DFT results

## Ag6PNbS8 (P-4m2)
r²SCAN results
hole effective mass (harmonic mean over directions): 0.872 m₀

## PdAl2 (Fm-3m), under biaxial strain of -0.5% in the (110) plane
r²SCAN results
crystal density: 5.202 g/cc
average distance from each atom to its closest neighbor: 2.549 Å
smallest first-neighbour distance of palladium: 2.549 Å
distance from palladium to the furthest atom in its first coordination sphere: 2.556 Å
out-of-plane strain normal to (110): 0.591 %

## Ca8Rh (Fm-3m)
LDA results
average volume per atom: 34.7 Å³/atom

## Sn3HfS3Se5 (P3m1), under biaxial strain of -1% in the (0001) plane
r2SCANh results
E_onset (α = 10 μm⁻¹): 2.597 eV
reflectance (589 nm): 28.37 %
589 nm refractive index: 3.279
extinction coefficient κ (λ = 589 nm): 0.055
193 nm refractive index: 2.541
extinction coefficient κ (λ = 193 nm): 2.236

## Ag6AsPTe8 (Pm)
PBEsol results
average volume per atom: 29.7 Å³/atom

## URhSi5 (P4/mmm)
r²SCAN results
ΔE_f: -0.23 eV/atom

## CrZn6Ga6 (C2/m)
PBEsol results
average volume per atom: 15.6 Å³/atom

## SnPtS4 (P2/c)
PBEsol results
relative energy E_rel (reference: Imma ordering): -11.98 meV atom⁻¹
hole effective mass (harmonic mean over directions): 0.774 m₀

## Ir4AgCu (Amm2), uniaxial [010] strain of -1.2%
MACE-MPA-0 (machine-learned potential) results
strain energy per atom: 1.216 meV atom⁻¹
axial stress under uniaxial loading (tensile positive): -2.330 GPa

## BaCaPd2Si2 (P4mm), on the lattice of BaCaNi2Si2
r²SCAN results
average distance from each atom to its closest neighbor: 2.671 Å
mean Pd-site bond distance (CN = 4): 2.432 Å

## BaSrGeAs2 (P21), +0.75% biaxial strain in the (001) plane
PBEsol results
hole effective mass (harmonic mean over directions): 0.676 m₀
strain energy per atom: 0.781 meV atom⁻¹
mean biaxial stress (tension positive): 0.616 GPa

## Sb2SnTeSe4 (P1)
PBEsol results
average volume per atom: 32.7 Å³/atom